DFT results

Calculations on Mg4In4Sn (space group I4/mmm) with r2SCAN meta-GGA yield a mean Bader charge (Mg) of 1.35 e, a mean Bader charge (In) of -0.96 e and a mean Bader charge (Sn) of -1.55 e.